gas-phase dissociation WOCl4(NHMe2)⁺ (in loosely held pieces) → WOCl4⁺ + HNMe2 by ωB97M-V//ωB97X-D3(BJ) (remark: not checked against measurements) → dissociation energy at 0 K 2.68 eV
amorphous ternary oxide containing indium and gallium in a mole ratio of 1 to 1, hydroxyl's O at interstitial H (charge +1) by r2SCAN with half a core hole (remark: such values missed their lab check; a learned potential made the glass; some sites include a lasting rearrangement of the glass) → centroid of the O K-edge absorption (over 528 to 548 eV, with 1 eV broadening, calibrated to ZnO's measured peak, mean over the 3 sites where it's bonded to 2 In) 540.00 eV, centroid of the O K-edge absorption (over 528 to 548 eV, with 1 eV broadening, calibrated to ZnO's measured peak, mean over the 5 sites where it's bonded to 2 In and 1 Ga) 540.35 eV, centroid of the O K-edge absorption (over 528 to 548 eV, with 1 eV broadening, calibrated to ZnO's measured peak, mean over the 3 sites where it's bonded to 3 In) 539.67 eV, centroid of the O K-edge absorption (over 528 to 548 eV, with 1 eV broadening, calibrated to ZnO's measured peak, mean over the 4 sites where it's bonded to 1 In and 1 Ga) 540.35 eV, shift of the onset of the O K-edge absorption (relative to the same atom without the defect, mean over 16 sites) 1.98 eV, shift of the onset of the O K-edge absorption (relative to the same atom without the defect, lowest of 16 sites) 1.06 eV
gas-phase abstraction from ReF6 by SiH3 to form ReF5 and SiH3F by ωB97M-V//ωB97X-D3(BJ) (remark: this method missed its lab check on transition metals' reaction enthalpies; strong spin-orbit coupling is left out) → reaction enthalpy at 298 K -268.1 kJ/mol, Gibbs energy of reaction at 100 °C and 1 bar -272.4 kJ/mol, Gibbs energy of reaction at 200 °C and 1 bar -273.5 kJ/mol, Gibbs energy of reaction at 300 °C and 1 bar -274.5 kJ/mol, Gibbs energy of reaction at 400 °C and 1 bar -275.4 kJ/mol
h-boron nitride, interstitial H atom, at the measured lattice, charge -1, C3v symmetry, atom: the defect's H, with 1 B as neighbours by r2SCAN → on-site force constant (stiffest axis, with all other atoms held) 22.9 eV/Å², on-site force constant (middle axis, with all other atoms held) 4.07 eV/Å², on-site force constant (softest axis, with all other atoms held) 4.05 eV/Å², harmonic zero-point energy with H less that with D 80 meV
amorphous In-Ga-Zn oxide (In:Ga:Zn = 4:2:3), O atom (bonded to 1 In, 1 Ga and 2 Zn; 3.63 Å from the defect) at an O vacancy (charge +2; the missing O was bonded to 1 In, 2 Ga and 1 Zn; nearest metals In at 2.2 Å, Ga at 2.2 Å, Ga at 2.4 Å, Zn at 3.1 Å and Ga at 3.2 Å) by r2SCAN (remark: not checked against measurements; a learned potential made the glass; the structure isn't a minimum in HSE06; without the cell's charged background, about 0.2 eV higher per unit of positive charge; with the core hole its sign may differ) → initial-state O 1s binding-energy shift (relative to its element's mean in the defect-free film) 0.14 eV, initial-state O 1s binding-energy shift (relative to the same atom without the defect) 0.27 eV
oxidative addition reaction RhCl(CO) + N2H4 → Rh(NH2)2Cl(CO) in the gas phase by ωB97X-D3(BJ) → transition-state entropy at 298 K and 1 bar (relative to the separated reactants, triplet path) -149.6 J/(mol K), zero-point contribution to the transition-state enthalpy (relative to the separated reactants, triplet path) -3.5 kJ/mol
β-Si3N4(0001) surface with 6.0 NH2 and 6.0 NH groups per nm², Ti atom (bonded to 4 O, and to N of the surface) of intact adsorbed Ti(OiPr)4, coverage = 0.67/nm2 by r2SCAN ΔSCF on r2SCAN+rVV10 geometries (remark: not checked against measurements; less sure, as electrons probably drifted into a level that the hole pulls down; less sure for a transition metal in a compound) → core-level Ti 2p3/2 binding-energy shift (relative to Ti bonded to 4 O in gaseous Ti(OiPr)4) -1.09 eV, final-state (screening) part of the Ti 2p3/2 shift (relative to Ti bonded to 4 O in gaseous Ti(OiPr)4) -0.95 eV
Si substituting for Co at the coincidence interface of Si-terminated CoSi2(111) with Ru(0001), 1 antisite/0.86 nm², supercell matching 7:13 surface cells, rotation θ = 5.2°, ε(Ru) = 2%, 2% by RPBE (remark: the same calculation in r2SCAN missed its lab check; an idealized interface, with no sites tried inside the Ru; the conductor would break within itself first) → Rice-Wang change in the work of separation per antisite atom (negative if embrittling) (antisite atom on the CoSi2 fracture surface) -0.29 eV
the gas-phase reaction MnCp(CO)2(thf) → MnCp(CO)(thf) + CO, thf: tetrahydrofuran by PBE0-D3(BJ) → Mn-C distance to the leaving ligand in the reactant 1.763 Å, total Wiberg-Mayer bond order to the leaving ligand 1.12, relaxed force constant of the bond that breaks 336 N/m, Bader charge on the leaving ligand in the reactant -0.34 e, electronic dissociation energy to unrelaxed fragments 268 kJ/mol
Ce-doped monoclinic Hf0.5Zr0.5O2 (P21/c) with 6.25% of cation sites substituted, epitaxially strained to the (001) plane of the polar phase at -2% biaxial strain, in its own lowest-energy orientation, single Hf15Zr15Ce2O64 SQS by r2SCAN+rVV10 → mean Born effective charge of Ce 5.55 e, mean Born effective charge of Hf 5.23 e, mean Born effective charge of Zr 5.29 e, mean Born effective charge of O -2.64 e
the gas-phase dissociative electron attachment e⁻ + TiCp(NH2)3 → Ti(NH2)3⁻ + Cp by PBE0-D3(BJ)//ωB97X-D3(BJ) (remark: not checked against measurements; a ground state's spin is unsure) → thermochemical threshold energy at 0 K 3.42 eV
Ru substituting for one Rh atom at a depth of 5.2 Å in Rh(110) by RPBE on rescaled rev-vdW-DF2 geometries (remark: the same calculation in rev-vdW-DF2 missed its lab check on pure metals) → substitution energy (Ru taken from solid Ru, Rh returned to solid Rh) 0.03 eV
amorphous ternary oxide containing indium and zinc in a mole ratio of 2 to 1, O atom (bonded to 3 In and 1 Zn at 2.09 to 2.14 Å), defect-free, melt-quenched sample 2 by LAK on r2SCAN geometries (remark: such values missed their lab check; a learned potential made the glass) → quadrupole coupling C_Q of ¹⁷O -2.46 MHz
amorphous WO3 with 4.1 OH per nm² (a model of tungsten's native oxide), reaction O-H* + Hf(MeCp)2Me(OMe) → O-Hf(MeCp)2(OMe)* + CH4 (Hf(MeCp)2Me(OMe) = methoxo(methyl)bis(methylcyclopentadienyl)hafnium), 1.46 nm² cell, gas at 10 Pa by transition-state theory on rev-vdW-DF2//r2SCAN+rVV10 (remark: this method missed its lab check on sticking probabilities; an approximate top, which may be no true saddle; one patch of a glass that a learned potential made) → log10 of the net rate per site in s⁻¹, ignoring competing reactions (150 °C) 4.1, log10 of the net rate per site in s⁻¹, ignoring competing reactions (250 °C) 3.9, log10 of the net rate per site in s⁻¹, ignoring competing reactions (350 °C) 3.4, log10 of the net rate per site in s⁻¹, ignoring competing reactions (450 °C) 2.7
amorphous In-Ga-Zn-O (In:Ga:Zn = 1:3:2), O atom (bonded to 3 Ga and 1 Zn; 2.67 Å from the defect) at an O vacancy holding one H (charge -1; as H on metal; the missing O was bonded to 1 Ga and 3 Zn; nearest metals Ga at 1.6 Å, Zn at 1.6 Å, Ga at 2.0 Å, Ga at 3.2 Å and Ga at 3.3 Å) by LAK on r2SCAN geometries (remark: such values missed their lab check; a learned potential made the glass; it may ionize in a larger cell; metals trap two of the electrons, and in HSE06 such forms are almost never as stable as charge +1) → quadrupole coupling C_Q of ¹⁷O -2.18 MHz
amorphous InGaZnO4 of low density (5.53 g/cm³), O atom (bonded to 1 Ga and 2 Zn; 3.13 Å from the defect) at interstitial H (charge -1; as a hydroxyl; nearest metals Zn at 2.5 Å, Zn at 2.5 Å, Zn at 2.7 Å, Zn at 3.2 Å and Zn at 3.6 Å) by r2SCAN (remark: not checked against measurements; a learned potential made the glass; it may ionize in a larger cell; metals trap two of the electrons, and in HSE06 such forms are almost never as stable as charge +1; includes a lasting rearrangement of the glass; without the cell's charged background, about 0.2 eV higher per unit of positive charge; with the core hole its sign may differ) → initial-state O 1s binding-energy shift (relative to its element's mean in the defect-free film) -0.53 eV, initial-state O 1s binding-energy shift (relative to the same atom without the defect) -0.07 eV